Simulation summary

Task: estimate the transition-state theory on optB88-vdW//r2SCAN+rVV10 result for the reaction [C4H12NSi]* + Ru(PhEt)(Et-chd) → [C4H12NSi]Ru(PhEt)* + Et-chd (Ru(PhEt)(Et-chd) = (1-ethyl-1,4-cyclohexadiene)(ethylbenzene)ruthenium) at a full inhibitor layer of bis(dimethylamino)dimethylsilane (bound by SiMe2(NMe2)2 + H* → SiC4H12N* + C2H7N; 0.7 per nm²) on methylated amorphous SiO2 with 2.8 × 10¹⁴ Si-CH3/cm² and 1.4 × 10¹⁴ OH/cm² (SiOCH model) (1.45 nm² supercell, gas pressure 10 Pa) (remark: not checked against measurements; from a constrained structure, not a true saddle; one patch of a glass that a learned potential made; other bonds change too; the slab may have a lower form; with estimated vibrations).
Answer: log10(r_net / s⁻¹) per site at 150 °C, competing reactions neglected -25.6, log10(r_net / s⁻¹) per site at 250 °C, competing reactions neglected -21.2 and log10(r_net / s⁻¹) per site at 350 °C, competing reactions neglected -18.2

Q: What does transition-state theory on HSE06-D3(BJ)//r2SCAN+rVV10 give for the reaction [C4H9O3P]H* + HfCl4 → [C4H9O3P]HfCl3* + HCl at a full inhibitor layer of butylphosphonic acid (bound by BuPO3H2 + OH* → PC4H10O3* + H2O; 3.4 per nm²) on native oxide of molybdenum, modeled as amorphous MoO3 with 4.1 OH per nm² (1.46 nm² supercell, gas pressure 10 Pa) (remark: not checked against measurements; a chelated product may be lower; a structure isn't fully relaxed; from a constrained structure, not a true saddle; one patch of a glass that a learned potential made; with estimated vibrations)?
A: The log10(r_net / s⁻¹) per site at 150 °C, competing reactions neglected is 4.2, the log10(r_net / s⁻¹) per site at 250 °C, competing reactions neglected is 4.1 and the log10(r_net / s⁻¹) per site at 350 °C, competing reactions neglected is 4.1.

Q: What does HSE06 (partly with r2SCAN force constants) + T-matrix and Boltzmann transport give for a Se_O center in bixbyite In2O3 (with 1 × 10²⁰ cm⁻³ of charge-neutral defects) (remark: the same calculation in r2SCAN missed its lab check)?
A: The κL at 200 K is 15.8 W/(m·K), the κL at 400 K is 7.86 W/(m·K) and the κL at 600 K is 5.55 W/(m·K).

Task: estimate the PBEsol result for perovskite SrTiO3 ((001) film clamped to the lattice of SrNbO3, space group Ima2, pseudocubic axes a ≤ b) (remark: not checked against measurements).
Answer: unit-cell dimension a 4.009 Å, lattice parameter b 4.009 Å, lattice parameter c 3.806 Å, unit-cell volume per formula unit (V/Z) 61.17 Å³ and average cation–anion–cation bond angle between linked octahedra 166.4 deg

Q: What does transition-state theory on HSE06-D3(BJ)//r2SCAN+rVV10 give for the reaction O-H* + MoCl5 → O-MoCl4* + HCl at a full inhibitor layer of ethanol (bound by EtOH + OH* → C2H5O* + H2O; 5.4 per nm²) on a-Al2O3 with an OH site density of 7.2 sites/nm² (1.11 nm² supercell, gas pressure 10 Pa) (remark: not checked against measurements; from a constrained structure, not a true saddle; one patch of a glass that a learned potential made; the slab has a lower form; with estimated vibrations)?
A: The log10[k(400 °C)/s⁻¹] for the adsorbed precursor state reacting is -2.1.

Task: estimate the ωB97M-V//ωB97X-D3(BJ) result for the gas-phase dissociation GaCl(NEt2)⁺ → GaCl + NEt2⁺ (rearranged) (remark: not checked against measurements; the ion is at best metastable).
Answer: dissociation energy D_0 -0.87 eV

Q: What does r²SCAN give for a Ga atom (bonded to 4 O; 3.29 Å from the defect) at an O vacancy (charge +2; the missing O was bonded to 2 In and 2 Zn; nearest metals Zn at 1.8 Å, Zn at 2.1 Å, In at 2.3 Å, In at 2.7 Å and Ga at 3.3 Å) in amorphous In-Ga-Zn oxide (In:Ga:Zn = 2:1:1) (remark: not checked against measurements; a learned potential made the glass; includes a lasting rearrangement of the glass; without the cell's charged background, about 0.2 eV higher per unit of positive charge; with the core hole its sign may differ)?
A: The initial-state ΔBE(Ga 1s) vs. the Ga mean in the defect-free film is -0.29 eV and the initial-state Ga 1s core-level shift (CLS) from the same atom's binding energy in the pristine structure is 0.02 eV.

Q: What does r²SCAN give for Hf0.5Zr0.5O2:Ce (Pca2₁, Ce on 9.38% of cation sites) (zero external stress, one Zr15Hf14Ce3O64 SQS supercell, one domain, index 1 for the long axis and 3 for the polar axis, pointing along P relative to fluorite) (remark: not checked against measurements)?
A: The C11 is 347 GPa, the C22 is 389 GPa, the C33 is 384 GPa, the C23 is 133 GPa, the C13 is 109 GPa and the C12 is 138 GPa.

Task: estimate the r2SCAN+rVV10 result for pristine monolayer hexagonal BN (h-BN), free-standing, with a single strontium atom on it (remark: this method missed its lab check).
Answer: adsorption energy at the most stable site, relative to the isolated atom (positive = bound) 0.22 eV, energy at the top of the pass-through barrier, relative to the atom far from the sheet 8.79 eV, relative energy of the deepest site (zero: Sr atom in its bulk) 1.76 eV and transition-state energy for passing through the sheet, relative to bulk Sr 10.77 eV

Task: estimate the rev-vdW-DF2//r2SCAN+rVV10 result for the reaction [C4H10O3Si]H* + Hf(NMe2)4 → [C4H10O3Si]Hf(NMe2)3* + HNMe2 (Hf(NMe2)4 = tetrakis(dimethylamido)hafnium) at a full inhibitor layer of butyltrihydroxysilane (bound by Si(nBu)(OH)3 + NH2* → SiC4H11O3* + NH3; 3.4 per nm²), less one molecule per cell, on amorphous Si3N4 with 4.3 NH2 and 4.3 NH per 100 Å² of surface (1.16 nm² periodic slab model) (remark: not checked against measurements; an unconfirmed saddle; its edge-sharing tetrahedra may be unusually reactive; one patch of a glass that a learned potential made; the reference layer relaxed to a lower form; the slab has a lower form).
Answer: ΔE‡ relative to the separated reactants -1.02 eV and surface reaction barrier starting from the adsorbed state 0.18 eV

Task: estimate the ωB97M(2) with measured sublimation enthalpies result for the reaction Mo(acac)3(g) + 4 chd(g) → Mo(s) + 7/2 cyclo[CH2CH2CH2CH2CHCH](g) + 3 CH3CCC(CH3)O(g) + 3 CO(g) (acac: acetylacetonate, chd: 1,3-cyclohexadiene) (remark: the same calculation in ωB97M-V missed its lab check).
Answer: ΔH_rxn(298 K) 5.17 eV

Task: estimate the HISS result for a B_i center in 4H-SiC (overall spin moment 0 μB when the defect charge is +3, 1 μB when it is +2, metastable arrangement when it is +2) (remark: this method missed its lab check).
Answer: (+3/+2) thermodynamic transition level above the valence band edge 1.72 eV and (+3/+2) thermodynamic transition level below the conduction band edge 1.96 eV